CsNaCd2P2 (#99); DFT-PBEsol; cell volume per atom: 27 A^3/atom
NbMo2CrN2 (P4mm); DFT-PBEsol; density of electronic states g(E) within roughly 0.2 eV on either side of the Fermi level: 0.408 states/eV per atom; degree of spin polarisation around EF: 10.95 %; largest local magnetic moment (spin contribution): 1.983 Bohr magnetons; magnetocrystalline anisotropy energy (positive for an easy axis): 0.034 meV atom⁻¹; E_MCA/V (easy axis positive): 0.472 MJ/m³; orbital magnetic moment of the most magnetic element: -0.043 Bohr magnetons
silver aluminum sulfide (AgAlS2) (#156), uniaxial [11-20] strain of +0.5%; B3PW91; computed smallest valence-to-conduction band gap at the same k-point: 3.217 eV; vs experiment: unstrained AgAlS2 (chalcopyrite, I-42d): band gap 3.13 eV
Mn4CoAl5 (#123); DFT-r2SCAN; cell length a: 2.753 angstrom; lattice parameter c: 17.13 angstrom; ρ: 5.292 g/cc; average distance from each atom to its closest neighbor: 2.572 angstrom; shortest bond length from Mn to its first coordination sphere: 2.620 angstrom; largest Mn–ligand distance in the first coordination shell: 2.753 angstrom
Sm4SbSe3 (#139), (001) biaxial strain, ε∥ = -3%, ε⊥ = 0; HISS (remark: doubtful: the cells may be in different spin or electronic states, so their differences needn't come from the stated change); largest local magnetic moment (spin contribution): 5.802 Bohr magnetons
Ba3La6CoCu2 (#162); mBEEF (remark: doubtful: it includes the strain energy of another functional's geometry); formation energy per atom: 0.0 eV atom⁻¹
Ca3Au2Mg2Sb4 (#164); MACE-MPA-0 (machine-learned potential); elastic stiffness c44: 24.32 GPa; Poisson's ratio νH in the Hill approximation: 0.268; longitudinal sound speed in the polycrystalline material: 3.681 km/s; polycrystalline transverse sound velocity: 2.072 km/s; Debye temperature derived from elastic moduli: 228.3 K
Rb2LaBiS4 (#10), at 1 gigapascals; DFT-r2SCAN; bulk modulus B: 46 GPa
SnCdTe2 (#160); PET-OMat-S (machine-learned potential); formation energy per atom: -0.3 eV atom⁻¹
Ru2Ir9Co (#123), (100) in-plane biaxial strain of +0.5%; DFT-PBEsol; density of electronic states g(E) within roughly 0.4 eV on either side of the Fermi level: 1.003 states/eV per atom; degree of spin polarisation around EF: -0.92 %; strain energy per atom: 1.355 meV atom⁻¹; ⟨σ∥⟩ (tension positive): 3.231 GPa
Pb6S5Se (C2/m), -0.8% uniaxial strain along [100]; DFT-HSE06; cell length a: 7.288 angstrom; lattice parameter b: 12.76 angstrom; lattice parameter c: 7.373 angstrom; ρ: 7.617 g/cc; average distance from each atom to its closest neighbor: 2.971 angstrom; shortest bond length from Se to its first coordination sphere: 3.044 angstrom
Hf2SnS5Te (P3m1); DFT-r2SCAN (remark: doubtful: the average over energy may be far from the value at the Fermi level itself, and can even change the other way); density of electronic states g(E) within roughly 0.2 eV on either side of the Fermi level: 0.127 states/eV per atom
Sr2Pd3CuBi4 (#115), uniaxial [100] strain of -2.4%; DFT-PBEsol (remark: doubtful); strain energy per atom: 0.867 meV atom⁻¹
FeCuSi (#194); PET-OMat-S (machine-learned potential) (remark: not the ground state); cell volume per atom: 12 A^3/atom
InGeS3 (#12), at 0.5 gigapascals; rev-vdW-DF2 (remark: doubtful); hole effective mass (harmonic mean over directions): 0.667 m_e
RhZn2Ga (#11), (001) in-plane biaxial strain of -1%; PET-MAD-S 1.6 (machine-learned potential); strain energy per atom: 1.999 meV atom⁻¹; ⟨σ∥⟩ (tension positive): -2.305 GPa